{"compound": "CsY(SeO3)Cl2", "space_group": "P21/c", "method": "r²SCAN+rVV10 shifted to the HSE06 gap", "n_∞": 1.68, "clamped-ion dielectric permittivity ε(∞)": 2.84, "index of refraction at 589 nm": 1.71, "long-wavelength birefringence": 0.048, "optical birefringence at 589 nm": 0.051, "reciprocal dispersive power": 44}
{"compound": "orthorhombic CsLuMnSe₃", "space_group": "Cmcm", "method": "r²SCAN+rVV10 shifted to the HSE06 gap", "n_∞": 2.28, "clamped-ion dielectric permittivity ε(∞)": 5.21, "index of refraction at 589 nm": 2.42, "long-wavelength birefringence": 0.173, "optical birefringence at 589 nm": 0.246, "reciprocal dispersive power": 12}
{"compound": "trigonal TlCeMgBr₆", "space_group": "P3̄1c", "method": "r²SCAN+U shifted to the HSE06 gap", "n_∞": 1.74, "clamped-ion dielectric permittivity ε(∞)": 3.01, "index of refraction at 589 nm": 1.76, "long-wavelength birefringence": 0.016, "optical birefringence at 589 nm": 0.017, "reciprocal dispersive power": 41}
{"compound": "K3AgCo2F9", "space_group": "C2/m", "method": "r²SCAN+U shifted to the HSE06 gap", "n_∞": 1.93, "clamped-ion dielectric permittivity ε(∞)": 3.73, "index of refraction at 589 nm": 1.78, "long-wavelength birefringence": 0.425, "optical birefringence at 589 nm": 0.745, "absorption threshold for vertical transitions at α = 1 μm⁻¹ [eV]": 1.02}